Calculated properties

## substitutional carbon defect (C_Si) near the SiO$_2$-on-SiC interface (4H polytype, (1$\bar{1}$00) plane), 2.0 Å inside the 4H-SiC as measured from interface 1, site with 4 bonds to C
HSE06 results
remark: one site in one model
total spin magnetic moment (q = -2): 0.00 μB
nearest-neighbor distance of the C atom, to C, charge state -2: 1.587 Å
IAO atomic charge of C for the defect in charge state -2: -0.26 e